DFT results

MnFePt6Ni (Fmm2)
functional: DFT-r2SCAN
theoretical band gap: 0.00 eV

Hf2S3Te (C2/m), ultrathin sheet, 2 layers
functional: HISS+SOC
theoretical band gap: 0.71 eV

Nb3TeI7 (P3m1), ultrathin sheet, 2 layers
functional: HSE12s
theoretical band gap: 0.72 eV

La2In (Pnma)
functional: TM
theoretical band gap: 0.00 eV

SrBeSbH (P3m1)
functional: r2SCAN+D3(BJ)-ATM
theoretical band gap: 1.73 eV

Ga3Al2P3Sb2 (Cm)
functional: DFT-HSE06
theoretical band gap: 0.32 eV

NiC4N2H8O4 (C2/m), ultrathin sheet, 1 layer
functional: HSEsol
theoretical band gap: 4.17 eV

Ti2Cu (Fmmm)
functional: PBEsol+DMFT
theoretical band gap: 0.00 eV